Calculated properties

When the band of the antisymmetric N-H stretch of weakly hydrogen-bonded NH2 bonded to Si (2 modes per cell) at the reacting site after the step N-H* + Mo(NtBu)2(NMe2)2 → N-Mo(NtBu)2(NMe2)* + HNMe2 on β-Si3N4(0001) with 6.0 NH2 and 6.0 NH per nm² (1.5 nm² cell) is calculated with r²SCAN+rVV10 (remark: such values missed their lab check in r2SCAN+rVV10; the product may have lower forms), the minimum harmonic wavenumber among the band's modes is 3588 cm⁻¹ and the ν̃_harm of the band's highest-wavenumber component is 3606 cm⁻¹.